First-principles data

* silver germanide Ag6Ge (P63/m): r2SCAN+rVV10 net moment 0.0 μB/atom